Calculations on a neutral Sn-on-Si antisite (SnSi) (site 3 of 5) in SnSi5C4Ge2 (P3m1, No. 156) (calculated in a cell of 36 atoms) with DFT-PBE yield a density of states within about 0.4 eV of the Fermi level of 0.205 states/eV per atom.
Calculations on C at the N position (CN) (next to 1 Ti and 5 Zr) in ordered Zr0.4Ti0.6N (I4/mmm, No. 139) (doped with 20% carbon) with DFT-PBEsol yield a density of states within about 0.4 eV of the Fermi level of 0.378 states/eV per atom.
With DFT (r2SCAN), we obtain for a neutral Ge vacancy (VGe) (site 1 of 3) in SnSi3CGe3 (R3m, No. 160) (calculated in a cell of 32 atoms) a density of states within about 0.4 eV of the Fermi level of 0.174 states/eV per atom.
With r2SCAN+SOC, we obtain for a neutral S vacancy (VS) (site 2 of 4) in 6R-TaS2 (calculated in a cell of 24 atoms) a density of states within about 0.4 eV of the Fermi level of 0.398 states/eV per atom.
With DFT-PBEsol, we obtain for Ga at the Fe position (GaFe) (site 2 of 2) in Fe3Ni4 (R-3m, No. 166) (doped with 8.33% gallium) a density of states within about 0.4 eV of the Fermi level of 1.079 states/eV per atom, a spin polarisation near the Fermi level of -39.82 %, a net spin moment of the cell of 36.06 μB and a largest spin moment on one atom of 2.415 μB.
With DFT-PBE, we obtain for cubic CoSe2 (Pa-3) a density of states within about 0.4 eV of the Fermi level of 0.563 states/eV per atom, a spin polarisation near the Fermi level of 16.09 % and a largest spin moment on one atom of 0.748 μB.
With PBE+D3(BJ), we obtain for Cl at the Te position (ClTe) in WTiS2Te2 (P-6m2, No. 187) (doped with 25% chlorine) a density of states within about 0.4 eV of the Fermi level of 0.433 states/eV per atom, a spin polarisation near the Fermi level of -6.91 %, a net spin moment of the cell of 1.432 μB and a largest spin moment on one atom of 0.578 μB.
Calculations on W2Nb2AsP3 (Fmm2, No. 42) with DFT-PBE yield a density of states within about 0.4 eV of the Fermi level of 0.392 states/eV per atom.
Calculations on Sb substituting for Ti in TiPtSe4 (P-3m1) (1 in 4) with DFT-PBE yield a density of states within about 0.4 eV of the Fermi level of 0.242 states/eV per atom.
With DFT (LDA), we obtain for Ni3Sn-type Ti3In (remark: doubtful: the average over energy may be far from the value at the Fermi level itself, and can even change the other way) a density of states within about 0.4 eV of the Fermi level of 1.212 states/eV per atom.
With DFT-PBE, we obtain for a neutral F interstitial (F_{i}) in Si2CGe (P3m1, No. 156) (calculated in a cell of 36 atoms) a density of states within about 0.4 eV of the Fermi level of 0.187 states/eV per atom.
With DFT (LDA), we obtain for Bi at the Si position (BiSi) (site 1 of 5) in GeSi5C5Sn (P3m1, No. 156) (1-in-20 replacement) a density of states within about 0.4 eV of the Fermi level of 0.149 states/eV per atom.